| crystal | symmetry | case | functional | remark | result |
|---|---|---|---|---|---|
| densified amorphous SiO₂ network | - | one NH3 molecule, at the minimum-energy site of one simulation cell, centre 2.12 Å from the closest atom of the guest-free glass, closest contact N···Si = 1.92 Å | PBE0-D3(BJ) on r2SCAN+rVV10 geometries | not checked against measurements; the glass is a bond-switching model | energy of solution from the gas phase (negative if energetically favourable) -0.61 eV |
| amorphous SiCN:H with a hydrogen content of 39 at.% (simulation cell Si₃₆N₂₂C₂₈H₅₄) | - | one triplet O2 molecule, at the minimum-energy site of one simulation cell, centre 2.89 Å from the closest atom of the guest-free glass, closest contact O···H = 2.73 Å | r2SCAN+rVV10 | not checked against measurements; the glass is a bond-switching model; the search can miss sites where the gas takes an electron or reacts | energy of solution from the gas phase (negative if energetically favourable) -0.29 eV; ZPE correction to E_sol 0.01 eV |
| Mo2C | Pbcn | Co on C's site | RPBE on r2SCAN geometries | not checked against measurements | Co impurity formation energy, referenced to bulk Co and diamond 3.87 eV |
| cobalt aluminide | #221 | one S atom captured by the Al monovacancy, S coordination: 8 Co + 6 Al, incl. E_f of the Al vacancy, μ_S from S₂(g), μ_Al from elemental Al | RPBE on rescaled r2SCAN geometries | not checked against measurements; run without spin, though r2SCAN would give the crystal moments | solution energy without ZPE correction 2.51 eV; impurity solution energy after r2SCAN zero-point correction 2.53 eV |
| added indium atom in borosilicate glass with B:Si = 4:15 | - | charge state +1, EF at midgap, averaged over the lowest-energy site of each cell | PBEsol on r2SCAN geometries | not checked against measurements; the glass is a bond-switching model | solution energy with bulk indium as the reference state 0.69 eV; formation energy with μ_In set to the energy of an isolated In atom -2.04 eV |
| interstitially incorporated Ru in amorphous GeSe₂ | - | q = 0, ensemble mean over amorphous models, lowest-energy site in each | r2SCAN+rVV10 on r2SCAN geometries | not checked against measurements; a learned potential made the glass; the guest binds to a flaw of the glass in some cells | solution energy with bulk ruthenium as the reference state -0.31 eV; formation energy with μ_Ru set to the energy of an isolated Ru atom -6.98 eV |
| hybrid organosilica glass (SiCOH) with CH₂ substituted for one in four bridging oxygens (simulation cell Si₃₂C₁₆O₄₈H₃₂) | - | one H2 molecule, lowest-energy site in one cell, centered 2.73 Å from the nearest atom of the pristine glass, shortest H–H contact 2.65 Å | PBE0-D3(BJ) on r2SCAN+rVV10 geometries | not checked against measurements; the glass is a bond-switching model | energy of solution from the gas phase (negative if energetically favourable) -0.14 eV |
| amorphous SiBCN with 8% H (modelled as Si28B24N54C8H10) | - | one triplet O2 molecule, at one cell's lowest site, centred 2.66 Å from the nearest atom of the undisturbed glass, closest contact O to H 2.27 Å | PBE0-D3(BJ) on r2SCAN+rVV10 geometries | not checked against measurements; the glass is a bond-switching model; the search can miss sites where the gas takes an electron or reacts; another electronic state may be lower; a lower site may be missing | energy of solution from the gas phase (negative if energetically favourable) -0.10 eV |
| an extra Mo atom in amorphous Ga2O3 | - | charge 0, mean over cells' lowest sites | r2SCAN | not checked against measurements; a learned potential made the glass; charge or spin leaves the guest in some cells | solution energy with bulk molybdenum as the reference state 1.07 eV; formation energy with μ_Mo set to the energy of an isolated Mo atom -4.54 eV |
| a-C:H network whose H atomic fraction is 36% (represented by C₉₆H₅₄) | - | one NH3 molecule, lowest-energy site in one cell, centered 2.57 Å from the nearest atom of the pristine glass, shortest H–H contact 2.25 Å | r2SCAN on r2SCAN+rVV10 geometries | not checked against measurements; the glass is a bond-switching model; for the intact gas, which may also react with the glass | energy of solution from the gas phase (negative if energetically favourable) -0.25 eV |
| titanium disilicide | #70 | manganese atom occupying a titanium lattice site | PBEsol on r2SCAN geometries | not checked against measurements | solution energy of Mn relative to bulk Mn and bulk Ti 1.03 eV |
| titanium nitride | #225 | one F atom captured by the Ti monovacancy, F neighboring 3 Ti and 4 N, vacancy creation included, reference states: F₂(g) for added F, elemental titanium for removed Ti | r2SCAN | not checked against measurements | solution energy without ZPE correction 3.44 eV; heat of solution with zero-point correction 3.49 eV |
| titanium diboride | #191 | silicon atom occupying a boron lattice site | optB86b-vdW on r2SCAN geometries | not checked against measurements; may not be converged with the cell's size | solution energy of Si relative to bulk Si and bulk B 3.07 eV |
| interstitial Zn atom in porous organosilicate glass (SiCOH) with two methyls per three Si atoms | - | charge state +2, EF at midgap, averaged over the lowest-energy site of each cell | DD-PBE0 on r2SCAN geometries | not checked against measurements; the glass is a bond-switching model | formation energy with μ_Zn set to the energy of an isolated Zn atom 0.50 eV |
| an extra La atom in amorphous SiO2 | - | charge +2, Fermi level at mid-gap, mean over cells' lowest sites | HSE06 on r2SCAN geometries | not checked against measurements; a learned potential made the glass; charge or spin leaves the guest in some cells | formation energy with μ_La set to the energy of an isolated La atom -4.87 eV |
| interstitially incorporated B in amorphous Ti₃₇Al₂₇C₃₆ | - | geometry-optimized from the largest cavities, site average | RPBE on r2SCAN geometries | not checked against measurements; a learned potential made the glass; the glass settled further at some sites | solution energy with bulk boron as the reference state 0.05 eV |
| TaN | P-6m2 | interstitial Si | RPBE on r2SCAN geometries | not checked against measurements; it pushes an atom of N off its site | impurity formation energy of Si with μ_Si = E_bulk(Si) 8.17 eV |
| Al3Sc | Pm-3m | Na on Al's site, rich limits set by the pure elements or spontaneous vacancies, ignoring other compounds | PBEsol on r2SCAN geometries | not checked against measurements | E_sol(Na), Al-rich, μ_Na = E_bulk(Na) 1.77 eV; E_sol(Na), Sc-rich, μ_Na = E_bulk(Na) 1.13 eV |
| Hf | P63/mmc | interstitial O, most stable site, O next to 6 Hf, O taken from H2O with release of H2 | RPBE on rescaled r2SCAN geometries | the same calculation in r2SCAN missed its lab check on heats of solution | solution energy without ZPE correction -2.62 eV; impurity solution energy after r2SCAN zero-point correction -2.84 eV |
| tantalum carbide | #225 | ruthenium interstitial | RPBE on r2SCAN geometries | not checked against measurements | impurity formation energy of Ru with μ_Ru = E_bulk(Ru) 8.68 eV |
| ditungsten carbide | #162 | hydrogen interstitial, lowest-energy site, H referenced to gas-phase H₂ | PBEsol on rescaled r2SCAN geometries | not checked against measurements | solution energy without ZPE correction 0.35 eV; impurity solution energy after r2SCAN zero-point correction 0.32 eV |